α-cristobalite SiO2(101) surface with 4.9 single silanol groups per nm², band of the bend of OH bonded to Hf and Si (mixed with the bend of OH bonded to Si; motion of the slab's own bonds; the higher in wavenumber of 2 such; 2 modes per cell) at the reacting site before the step Hf-O-H* + SiCl4 → Hf-O-SiCl3* + HCl (earlier: HfCl4 binds at O-H and loses Cl as HCl, then H2O replaces the grafted group's Cl with OH, releasing HCl (three times)), 1.6 nm² supercell by r2SCAN+rVV10 (remark: such values missed their lab check in r2SCAN+rVV10) => harmonic wavenumber (intensity-weighted mean) 1004 cm-1
diamond cubic Si, nitrogen interstitial defect complexed with substitutional nitrogen, charge 0, C2 symmetry, local vibrational mode: the 2nd highest of 4, shared by the defect's N and N by RPBE at r2SCAN's lattice => harmonic wavenumber (64-site cell, one k-point) 753 cm-1
monoclinic HfO2, substitutional titanium on the hafnium site complexed with substitutional nitrogen on the oxygen site, charge +2, at a 3-fold site of O, C1 symmetry, local vibrational mode: the only one, mainly a stretch of O-N by PBEsol at r2SCAN's lattice (remark: its lab check passed, but had no case like this) => harmonic wavenumber 1011 cm-1
AlN(10-10) passivated with one NH2 group on every outermost Al and one H atom on every outermost N, band of the bend of NH bonded to Al and Hf (the higher in wavenumber of 2 such; one mode per cell) at the reacting site after the step N-H* + Hf(NEtMe)4 → N-Hf(NEtMe)3* + HNEtMe, 0.9 nm² supercell by r2SCAN+rVV10 (remark: noisy force constants; the product may have lower forms) => harmonic wavenumber 960 cm-1
4H-SiC [#186], carbon self-interstitial complexed with substitutional scandium on the silicon site, 4H polytype, charge -1, Cs symmetry, local vibrational mode: the highest of 3, mainly a stretch of C-C by r2SCAN => harmonic wavenumber 1518 cm-1, harmonic wavenumber (¹³C in place of ¹²C at the defect's C) 1484 cm-1, harmonic wavenumber (¹³C in place of ¹²C at a C 1.35 Å from the defect's C) 1495 cm-1
gaseous Sn(OH), name: hydroxotin by ωB97X-D3(BJ) => harmonic wavenumber (mode 1 of 3 in ascending order) 608 cm-1, harmonic wavenumber (mode 2 of 3 in ascending order) 719 cm-1, harmonic wavenumber (mode 3 of 3 in ascending order) 3888 cm-1
hydroxylated α-Al2O3(0001), with 15.3 bridging OH per nm², band of the bend of OH bonded to two Al (the 4th highest in wavenumber of 4 such; 3 modes per cell) at the reacting site after the step O-H* + Hf(MeCp)2Me(OMe) → O-Hf(MeCp)2(OMe)* + CH4, 1.4 nm² cell by PBEsol (remark: such values missed their lab check in r2SCAN+rVV10; the product may have lower forms; less sure, as it couples to atoms that were held) => harmonic wavenumber (intensity-weighted mean) 612 cm-1
β-Si3N4(0001) with NH2 and NH coverages of 6.0 and 6.0 nm⁻², band of the antisymmetric deformation of CH3 bonded to O (mixed with the antisymmetric deformation of CH3 bonded to C; 2 modes per cell) at the reacting site after the step N-H* + Hf(MeCp)2Me(OMe) → N-Hf(MeCp)2(OMe)* + CH4, 1.5 nm² supercell by rev-vdW-DF2 (remark: such values missed their lab check in r2SCAN+rVV10; the product may have lower forms) => harmonic wavenumber (intensity-weighted mean) 1439 cm-1
Ge(100)-(2×1), with one H on each dimer atom, band of the rock of CH3 bonded to N (the highest in wavenumber of 3 such; one mode per cell) at the reacting site after the step Ge-H* + SiMe3(NMe2) → Ge-NMe2* + SiHMe3, 1.3 nm² cell by PBEsol (remark: the product may have lower forms) => harmonic wavenumber 1206 cm-1